Computed values

Crystal & Symmetry & Theory & Remark & Result \\
\hline
ZnCuAgF$_6$ & C2/c & r2SCAN+U & - & principal component of the electric field gradient at the silver site -16.6 ×10²¹ V/m²; asymmetry parameter of the electric field gradient at Ag 0.80; principal component of the electric field gradient at the copper site -23.4 ×10²¹ V/m²; asymmetry parameter of the electric field gradient at Cu 0.02; Cu NQCC (absolute value) 124 MHz; highest Cu NQR frequency 62.2 MHz \\
RbGeI$_2$Br & Cm & r2SCAN+rVV10 & - & m* of holes at 7° from the a-axis 0.071 m0; hole effective mass along [010] 0.086 m0; m$_h$ at 7° to the (001) plane normal 0.20 m0 \\
C18H4N2O4 & P21/c & r2SCAN+rVV10 & - & conduction-band effective mass along b 0.99 m0; c-axis electron effective mass 11 m0 \\
claudetite II (diarsenic trioxide) & P2$_1$/c & r2SCAN+rVV10 shifted to the HSE06 gap & - & photon energy at which the direct absorption coefficient reaches 1 μm⁻¹ 4.70 eV; computed energy difference ΔE (absorption onset minus band gap) 0.25 eV; photon energy at which the direct absorption coefficient reaches 10 μm⁻¹ 5.11 eV; α$_{direct}$ at λ = 589 nm 0.00 per μm; photovoltaic efficiency limit of a 0.5 μm film from direct optical transitions 0.0 % \\
Np$_3$Rb$_2$CsO$_{12}$ & R$\bar{3}$m & hybrid DFT (HSE06) & - & computed band-gap energy 2.8 eV \\
Al$_3$AcSrO$_7$ & Cmm2 & r2SCAN + spin-orbit coupling & - & valence-band spin splitting 7 meV; valence-band spin-splitting coefficient α 0.06 eV Å; CB spin splitting 0.00 meV \\
BaLa$_2$Te$_5$O$_{14}$ & C2/c & DFT (r2SCAN) & - & E$_{form}$ -2.0 eV/atom \\
RbCmS$_2$ & P6$_3$/mmc & r2SCAN+rVV10 & - & effective mass of electrons in the (001) plane 0.63 m0; c-axis electron effective mass 0.77 m0 \\
MoTa$_3$S$_8$ & Cm & r2SCAN+rVV10 & - & plasma frequency 1.37 eV; rms band velocity at the Fermi level 2.50 ×10⁵ m/s; interconnect figure of merit ρλ 71.2 ×10⁻¹⁶ Ω m²; minimum plasma frequency 0.13 eV; largest principal plasma frequency 1.86 eV; product of resistivity and electron mean free path along the most favourable axis 39.3 ×10⁻¹⁶ Ω m² \\
Sn$_2$Au$_{15}$Sr$_2$ & R$\bar{3}$m & DFT (r2SCAN) & - & nearest-neighbour Au–Au distance 2.80 angstrom; nearest-neighbour Sn–Sn distance 2.82 angstrom; d$_{NN}$(Sr–Au) 3.32 angstrom \\
Cu$_3$Er$_2$TlS$_5$ & Cmcm & DFT (r2SCAN) & 4f levels left out & computed direct-gap volume deformation potential a$_V$ 1.47 eV; bulk modulus under hydrostatic loading 65.0 GPa \\
Ca$_3$Rb$_4$Br$_{10}$ & I4/mmm & r2SCAN+rVV10 & - & energy above the convex hull 36 meV/atom; cohesive energy E$_c$ 3.62 eV/atom; density ρ 3.38 g cm⁻³ \\